Calculated properties

Within rev-vdW-DF2, the splitting of surface-bound Si2H6 into 2 surface-bound SiH3 fragments on molybdenum(110) with a pre-existing oxygen coverage of 10.7 atoms per nm² (1.12 nm² cell) (remark: the layer has a lower arrangement that the search missed; the layer rearranges into a higher form than its reference, and a lower one may exist) is found to have a d(Si–Si) at the saddle point for the bond being cleaved of 3.52 Å, an imaginary frequency of the transition state (magnitude, rigid slab) of 172 cm-1, a q_Bader(ads) at the TS of -0.13 e and a ZPE difference between transition state and initial state of -0.03 eV.
Within rev-vdW-DF2, the reaction SiH2SiH2* → 2 SiH2* on Si/Ti-terminated C54-TiSi2(131) (axes a < b < c) (remark: the saddle has no imaginary mode on a rigid slab; the barrier may be too low, as DFT didn't follow the whole path) is found to have a d(Si–Si) at the saddle point for the bond being cleaved of 2.76 Å, a q_Bader(ads) at the TS of -0.75 e and a ZPE difference between transition state and initial state of -0.03 eV.
the fragmentation of adsorbed SiH3SiH2 into SiH3 and SiH2 adspecies on Si-terminated NiSi2(111) was studied in rev-vdW-DF2, where its d(Si–Si) at the saddle point for the bond being cleaved equals 2.53 Å, its imaginary frequency of the transition state (magnitude, rigid slab) equals 136 cm-1, its q_Bader(ads) at the TS equals 0.12 e and its ZPE difference between transition state and initial state equals -0.03 eV.
the reaction Si2H6* → 2 SiH3* on Ni/Si-terminated NiSi(111) precovered with 2.6 Si per nm² (1.16 nm² cell) was studied in rev-vdW-DF2, where its d(Si–Si) at the saddle point for the bond being cleaved equals 2.62 Å, its imaginary frequency of the transition state (magnitude, rigid slab) equals 46 cm-1, its q_Bader(ads) at the TS equals 0.00 e and its ZPE difference between transition state and initial state equals -0.02 eV.
Within rev-vdW-DF2, the SiH3SiH2SiH2* fragmentation step giving SiH2SiH2* + SiH3* on a CoSi(100) slab with an Co/Si mixed termination is found to have a d(Si–Si) at the saddle point for the bond being cleaved of 3.63 Å, an imaginary frequency of the transition state (magnitude, rigid slab) of 68 cm-1, a q_Bader(ads) at the TS of 0.22 e and a ZPE difference between transition state and initial state of -0.02 eV.
SiH3SiHSiH3* dissociation to SiH3SiH* + SiH3* on Si-terminated MoSi2(112) (tetragonal phase) was studied in rev-vdW-DF2 (remark: the saddle is mainly another motion than the bond's breaking), where its d(Si–Si) at the saddle point for the bond being cleaved equals 2.40 Å, its imaginary frequency of the transition state (magnitude, rigid slab) equals 65 cm-1, its q_Bader(ads) at the TS equals 0.00 e and its ZPE difference between transition state and initial state equals -0.01 eV.